DFT results

At the r2SCAN meta-GGA level, LaRuSi2 (P21/m) shows a principal EFG component Vzz at the La site of 2.20 ×10²¹ V/m², a quadrupole asymmetry parameter for lanthanum of 0.45, a La NQCC (absolute value) of 10.9 MHz, a position of the highest-frequency peak in the lanthanum NQR spectrum of 2.30 MHz, a principal EFG component Vzz at the Ru site of -3.51 ×10²¹ V/m² and a quadrupole asymmetry parameter for ruthenium of 0.45.
According to HSE06 hybrid DFT, orthorhombic AuGeSe (Pca2_1) has a calculated bandgap energy of 0.00 eV.
At the r2SCAN+rVV10 level, monoclinic C3H10I3NO3Pb (C2) shows a hull distance of 78 meV atom⁻¹, a cohesive energy of 3.83 eV/atom, a D_calc of 3.62 g/cm3 and a formation energy per atom including spin-orbit coupling of -0.613 eV/atom.
At the r2SCAN+U level, La4Mn3TiO12 (P-1) shows an absolute difference between majority- and minority-spin VBM energies of 2.12 eV and an energy separation between the spin-up and spin-down conduction band minima of 1.34 eV.
According to r2SCAN meta-GGA, hexagonal Cu6GaSi (P-6m2) has a principal EFG component Vzz at the Ga site of -0.52 ×10²¹ V/m², a quadrupole asymmetry parameter for gallium of 0.00, a Ga NQCC (absolute value) of 2.17 MHz, a position of the highest-frequency peak in the gallium NQR spectrum of 1.08 MHz, a principal EFG component Vzz at the Si site of -0.55 ×10²¹ V/m² and a quadrupole asymmetry parameter for silicon of 0.00.
According to r2SCAN meta-GGA, tetragonal YRhSbO (P4/nmm) has an imaginary part of the dielectric constant due to interband transitions at 0.5 eV of 7.9, an imaginary part of the dielectric constant due to interband transitions at 0.75 eV of 7.9, an imaginary part of the dielectric constant due to interband transitions at 1 eV of 10, an imaginary part of the dielectric constant due to interband transitions at 1.25 eV of 8.2, an imaginary part of the dielectric constant due to interband transitions at 1.5 eV of 7.1 and an imaginary part of the dielectric constant due to interband transitions at 2 eV of 13.
At the r2SCAN+rVV10 level, orthorhombic TlGdMnSe3 (Cmcm) shows a density of states effective mass for electrons of 6.0 m_0, an effective DOS Nc (T = 300 K) of 3.7e+20 cm⁻³, an energy separation to the next conduction band of the same spin of 0.00 eV, a mh of 1.0 m_0, an effective hole mass for density of states calculations of 1.9 m_0 and a VB effective density of states at 300 K of 6.4e+19 cm⁻³.
According to r2SCAN meta-GGA, monoclinic La2MoCrC3 (Cm) has a shear modulus μ of 61.3 GPa, an E of 156 GPa, a Poisson's ratio (μ) of 0.28, a D_calc of 6.88 g/cm3, an incompressibility K of 114 GPa and a universal anisotropy index A^U of 0.94.